Task: estimate the DFT-PBE result for Zr₂PdZn [P4/mmm] (remark: doubtful: it includes the strain energy of another functional's geometry).
Answer: formation energy from the elements -0.4 eV atom⁻¹

Task: estimate the PBEsol+D3 result for β-tin(IV) nitride (0001) [P6₃/m] (5.2 Å thick layer).
Answer: work function φ 5.6 eV

Task: estimate the DFT-PBEsol result for the point defect Liᵢ[0] in NaCl-type calcium selenide (calculated in a cell of 32 atoms) (remark: doubtful).
Answer: net spin magnetisation per cell 0.298 Bohr magnetons and max. atomic spin moment ms 0.004 Bohr magnetons

Q: What does DFT-PBEsol give for Nb₄C₃ (112̄0) [R3m] (6.2 Å thick layer)?
A: The work function φ is 3.8 eV.

Q: What does optB88-vdW give for Nb₃BC [Pmc2₁]?
A: The near-Fermi-level density of states (DOS, window half-width ≈ 0.4 eV) is 0.358 states/eV per atom.

Q: What does DFT-PBEsol give for an ultrathin sheet of ordered In₀.₇₅Ga₀.₂₅Se?
A: The IP is 6.0 eV.

Q: What does DFT-PBE give for strontium disilicide (001) [P4₁32] (8.1 Å thick layer)?
A: The work function φ is 3.2 eV.

Task: estimate the DFT (LDA) result for InGaMgO₄ (112̄0) [R3m] (8.5 Å thick layer).
Answer: calculated direct gap Eg,dir 1.549 eV

Q: What does HSE03 give for chalcopyrite-type zinc tin antimonide (110) (8.9 Å thick layer)?
A: The E_vac − E_CBM is 4.4 eV.

Q: What does DFT-PBEsol give for Zr₄AuP (101) [P4/mcc] (4.1 Å thick layer)?
A: The work function φ is 3.7 eV.

Q: What does DFT (r2SCAN) give for Be₃ZnS₂Te₂ [R3m] (remark: without LO-TO splitting)?
A: The highest optical phonon frequency at Γ is 598 1/cm.

Q: What does PBE+D3(BJ) give for the point defect V_{N}[0] (site 2 of 4) in ordered In₀.₇₅Ga₀.₂₅N [P3m1] (32-site supercell, all Δμ = 0 relative to the elemental phases) (remark: doubtful: it includes the strain energy of another functional's geometry)?
A: The formation energy is 1.7 eV.

Q: What does r2SCAN+rVV10 give for YRh₂Ge₂ (100) [I4/mmm] (4.1 Å thick layer)?
A: The work function φ is 4.5 eV.

Task: estimate the DFT (LDA) result for the point defect Zn_{Sn} in Cu₃Sn [P6₃/mmc] (1/6 substitution).
Answer: near-Fermi-level density of states (DOS, window half-width ≈ 0.4 eV) 0.277 states/eV per atom

Q: What does LAK give for the point defect Sn_{Si} in epsilon-cobalt monosilicide (1/16 substitution) (remark: doubtful: it includes the strain energy of another functional's geometry)?
A: The substitutional energy is 2.8 eV.

Task: estimate the DFT-PBEsol result for B20 nickel monosilicide (001) (8.9 Å thick layer).
Answer: near-Fermi-level density of states (DOS, window half-width ≈ 0.2 eV) 0.311 states/eV per atom